With r2SCAN+rVV10 with HSE06 band edges, we obtain for Mo-site Ge (Ge_Mo) in 2H-MoS2 (growth conditions chosen to minimise the dopant's formation energy, chemical potentials of 0 eV (Ge) and -1.78 eV (Mo) referenced to the elements) (remark: not checked against measurements) a defect formation energy at the valence band maximum (q = +1) of 3.91 eV, a defect formation energy at the valence band maximum (q = 0) of 3.59 eV, a defect formation energy at the valence band maximum (q = -1) of 3.95 eV, a defect formation energy at the valence band maximum (q = -2) of 4.81 eV and a formation energy with the Fermi level at midgap of 3.21 eV. With r2SCAN with HSE06 band edges + a polaron self-interaction correction, we obtain for In-site K (K_In) in Al7 In1 N8 [Cm, no. 8] (ordered alloy, Δμ_K = -1.32 eV and Δμ_In = 0 eV relative to the elemental phases) (remark: not converged with the cell's size; not checked against measurements) a defect formation energy at the valence band maximum (q = -1) of 9.02 eV and a formation energy with the Fermi level at midgap of 6.75 eV. Calculations on O on a lattice site (O_Si) in diamond cubic Si (growth conditions chosen to minimise the dopant's formation energy, chemical potentials of -4.53 eV (O) and 0 eV (Si) referenced to the elements) with r2SCAN with HSE06 band edges (remark: not checked against measurements) yield a defect formation energy at the valence band maximum (q = 0) of 4.07 eV, a defect formation energy at the valence band maximum (q = -1) of 4.96 eV, a defect formation energy at the valence band maximum (q = -2) of 6.44 eV and a formation energy with the Fermi level at midgap of 4.07 eV. With r2SCAN+rVV10 with HSE06 band edges, we obtain for Hf-site Al (Al_Hf) in CdI2-type HfS2 (growth conditions chosen to minimise the dopant's formation energy, chemical potentials of -2.92 eV (Al) and -5.1 eV (Hf) referenced to the elements) (remark: not checked against measurements) a defect formation energy at the valence band maximum (q = +1) of 1.47 eV, a defect formation energy at the valence band maximum (q = -1) of 1.63 eV and a formation energy with the Fermi level at midgap of 0.70 eV. Calculations on Zr-site In (In_Zr) in Hf1 O4 Zr1 [Cmmm, no. 65] (growth conditions chosen to minimise the dopant's formation energy, chemical potentials of -2.98 eV (In) and -9.04 eV (Zr) referenced to the elements) with r2SCAN with HSE06 band edges (remark: the host itself is unstable; the chemical potentials are unsure; not checked against measurements) yield a defect formation energy at the valence band maximum (q = +1) of 2.19 eV, a defect formation energy at the valence band maximum (q = -1) of 2.46 eV and a formation energy with the Fermi level at midgap of -0.19 eV. With r2SCAN with HSE06 band edges, we obtain for the B interstitial (B_i) in zinc blende GaAs (at the chemical-potential limit giving the lowest formation energy, Δμ(B) = -0.09 eV (elemental reference)) (remark: a lower state may be missing; not checked against measurements) a defect formation energy at the valence band maximum (q = +3) of 3.97 eV, a defect formation energy at the valence band maximum (q = +2) of 3.60 eV, a defect formation energy at the valence band maximum (q = +1) of 3.48 eV, a defect formation energy at the valence band maximum (q = 0) of 4.42 eV, a defect formation energy at the valence band maximum (q = -1) of 5.42 eV and a defect formation energy at the valence band maximum (q = -2) of 7.25 eV. With r2SCAN with HSE06 band edges, we obtain for C-site W (W_C) in 4H-SiC [P63mc, no. 186] (Wyckoff 2b site with 4 Si neighbours, mean distance 1.88 Å, under the most favourable growth conditions, Δμ_W = -0.15 eV and Δμ_C = -0.2 eV relative to the elemental phases) (remark: not converged with the cell's size; an unsure finite-size correction; not checked against measurements) a defect formation energy at the valence band maximum (q = +4) of 5.55 eV and a defect formation energy at the valence band maximum (q = +3) of 5.48 eV. Calculations on vanadium (V, which isn't a vacancy) on La's site in hexagonal La2O3 [P-3m1] (in the growth that favours it most, with chemical potentials relative to the elements of -0.01 eV for V and -1.91 eV for La) with r2SCAN with HSE06 band edges (remark: not checked against measurements) yield a defect formation energy at the valence band maximum (q = +2) of -4.44 eV, a defect formation energy at the valence band maximum (q = +1) of -1.70 eV, a defect formation energy at the valence band maximum (q = 0) of 1.47 eV, a defect formation energy at the valence band maximum (q = -1) of 5.76 eV, a defect formation energy at the valence band maximum (q = -2) of 10.39 eV and a defect formation energy at the valence band maximum (q = -3) of 15.64 eV. With r2SCAN with HSE06 band edges, we obtain for the Cr interstitial (Cr_i) in α-Ge (at the chemical-potential limit giving the lowest formation energy, Δμ(Cr) = -0.02 eV (elemental reference)) (remark: an unsure finite-size correction; a lower state may be missing; not checked against measurements) a defect formation energy at the valence band maximum (q = +1) of 1.78 eV and a formation energy with the Fermi level at midgap of 2.16 eV. With r2SCAN+rVV10 with HSE06 band edges, we obtain for W-site La (La_W) in 2H-WSe2 [P63/mmc, no. 194] (growth conditions chosen to minimise the dopant's formation energy, chemical potentials of -5.51 eV (La) and -1.24 eV (W) referenced to the elements) (remark: not checked against measurements) a defect formation energy at the valence band maximum (q = -1) of 5.68 eV, a defect formation energy at the valence band maximum (q = -3) of 7.86 eV and a formation energy with the Fermi level at midgap of 4.93 eV. Calculations on O-site Si (Si_O) in cubic SrTiO3 (growth conditions chosen to minimise the dopant's formation energy, chemical potentials of -0.59 eV (Si) and -5.03 eV (O) referenced to the elements) with r2SCAN with HSE06 band edges + a hydrogenic model with r2SCAN's band mass (remark: the perfect host is probably unstable at 0 K; not checked against measurements) yield a defect formation energy at the valence band maximum (q = +1) of 2.31 eV and a defect formation energy at the valence band maximum (q = 0) of 5.64 eV. With r2SCAN+rVV10 with HSE06 band edges, we obtain for the O interstitial (O_i) in trigonal Te (at the chemical-potential limit giving the lowest formation energy, Δμ(O) = -1.68 eV (elemental reference)) (remark: an unsure finite-size correction; a lower state may be missing; the defect may not keep this charge in a larger cell; not checked against measurements) a defect formation energy at the valence band maximum (q = -1) of 2.27 eV. Calculations on W-site Sb (Sb_W) in tungstenite (WS2) [P63/mmc, no. 194] (growth conditions chosen to minimise the dopant's formation energy, chemical potentials of -0.79 eV (Sb) and -2.74 eV (W) referenced to the elements) with r2SCAN+rVV10 with HSE06 band edges (remark: not converged with the cell's size; not checked against measurements) yield a defect formation energy at the valence band maximum (q = +1) of 4.02 eV. Calculations on Li-site Zn (Zn_Li) in LiNbO3-type LiTaO3 (growth conditions chosen to minimise the dopant's formation energy, chemical potentials of 0 eV (Zn) and -2.16 eV (Li) referenced to the elements) with r2SCAN with HSE06 band edges (remark: not checked against measurements) yield a defect formation energy at the valence band maximum (q = +1) of -3.73 eV and a formation energy with the Fermi level at midgap of -1.01 eV. With r2SCAN with HSE06 band edges, we obtain for Y-site P (P_Y) in Al3 N4 Y1 [Cm, no. 8] (ordered alloy, Δμ_P = 0 eV and Δμ_Y = 0 eV relative to the elemental phases) (remark: not checked against measurements) a defect formation energy at the valence band maximum (q = +2) of -3.58 eV, a defect formation energy at the valence band maximum (q = 0) of 3.43 eV and a formation energy with the Fermi level at midgap of 0.13 eV. Calculations on the Ta interstitial (Ta_i) in cubic Y2O3 [Ia-3, no. 206] (at the chemical-potential limit giving the lowest formation energy, Δμ(Ta) = 0 eV (elemental reference)) with r2SCAN with HSE06 band edges (remark: a lower state may be missing; an unsure finite-size correction; not checked against measurements) yield a defect formation energy at the valence band maximum (q = +5) of -11.30 eV, a defect formation energy at the valence band maximum (q = +4) of -8.53 eV, a defect formation energy at the valence band maximum (q = +3) of -5.46 eV and a formation energy with the Fermi level at midgap of 2.77 eV. With r2SCAN with HSE06 band edges, we obtain for the Pd interstitial (Pd_i) in polar orthorhombic ZrO2 (at the chemical-potential limit giving the lowest formation energy, Δμ(Pd) = 0 eV (elemental reference)) (remark: a lower state may be missing; not checked against measurements) a defect formation energy at the valence band maximum (q = +3) of -1.47 eV, a defect formation energy at the valence band maximum (q = +2) of -0.21 eV, a defect formation energy at the valence band maximum (q = +1) of 2.28 eV, a defect formation energy at the valence band maximum (q = 0) of 5.10 eV and a formation energy with the Fermi level at midgap of 5.03 eV. Calculations on N-site O (O_N) in wurtzite InN (for atomic reservoirs at Δμ(O) = -3.1 eV and Δμ(N) = -0.2 eV, zero being the pure element) with r2SCAN with HSE06 band edges + a hydrogenic model with r2SCAN's band mass (remark: an unsure finite-size correction; not checked against measurements) yield a defect formation energy at the valence band maximum (q = 0) of -0.67 eV. Calculations on F-site P (P_F) in cubic CaF2 (growth conditions chosen to minimise the dopant's formation energy, chemical potentials of -0.14 eV (P) and -5.08 eV (F) referenced to the elements) with r2SCAN with HSE06 band edges (remark: an unsure finite-size correction; not checked against measurements) yield a defect formation energy at the valence band maximum (q = +6) of -14.36 eV, a defect formation energy at the valence band maximum (q = +5) of -11.96 eV, a defect formation energy at the valence band maximum (q = +4) of -11.30 eV and a defect formation energy at the valence band maximum (q = +3) of -7.37 eV. Calculations on interstitial Ni in β-MoSi2 [P6222] (in the growth that favours it most, with chemical potentials relative to the elements of -0.6 eV for Ni) with r2SCAN with HSE06 band edges (remark: an unsure finite-size correction; a lower state may be missing; the defect may not keep this charge in a larger cell; not checked against measurements) yield a defect formation energy at the valence band maximum (q = -3) of 4.76 eV. With r2SCAN+rVV10 with HSE06 band edges, we obtain for Al-site Sn (Sn_Al) in Al1 As4 In3 [P-43m, no. 215] (ordered alloy, at the chemical-potential limit that minimizes the defect formation energy, μ_Sn = -0.18 eV and μ_Al = -1.22 eV referenced to the elements) (remark: not checked against measurements) a defect formation energy at the valence band maximum (q = +1) of -0.68 eV and a formation energy with the Fermi level at midgap of -0.16 eV. Calculations on S on P's site in zinc-blende AlP [F-43m] (in the growth that favours it most, with chemical potentials relative to the elements of -2.07 eV for S and -1.49 eV for P) with r2SCAN with HSE06 band edges (remark: not checked against measurements) yield a defect formation energy at the valence band maximum (q = +1) of -1.33 eV and a formation energy with the Fermi level at midgap of -0.19 eV. Calculations on Ni on Ge's site in α-GeSe [Pnma] (in the growth that favours it most, with chemical potentials relative to the elements of -0.59 eV for Ni and 0 eV for Ge) with r2SCAN+rVV10 with HSE06 band edges (remark: not checked against measurements) yield a defect formation energy at the valence band maximum (q = 0) of 1.27 eV, a defect formation energy at the valence band maximum (q = -1) of 1.94 eV, a defect formation energy at the valence band maximum (q = -2) of 2.87 eV, a defect formation energy at the valence band maximum (q = -3) of 4.41 eV, a defect formation energy at the valence band maximum (q = -4) of 5.89 eV and a formation energy with the Fermi level at midgap of 1.26 eV. With r2SCAN with HSE06 band edges, we obtain for Al-site Ru (Ru_Al) in Al7 Ga1 N8 [Cm, no. 8] (ordered alloy, 4b site with 4 N nearest neighbors at an average distance of 1.89 Å, under the growth conditions most favorable for the defect, Δμ_Ru = -0.79 eV and Δμ_Al = -2.23 eV relative to the elemental phases) (remark: not checked against measurements) a defect formation energy at the valence band maximum (q = +2) of 1.48 eV, a defect formation energy at the valence band maximum (q = +1) of 2.52 eV, a defect formation energy at the valence band maximum (q = 0) of 5.40 eV, a defect formation energy at the valence band maximum (q = -1) of 8.99 eV, a defect formation energy at the valence band maximum (q = -2) of 13.42 eV and a formation energy with the Fermi level at midgap of 5.14 eV.